DFT results

Calculations on intragranular diffusion of Hf in bulk Ir with PBEsol (remark: the same calculation in r2SCAN missed its lab check) yield a migration barrier of the pair of substitutional Hf and a vacancy on Ir sites of 2.78 eV.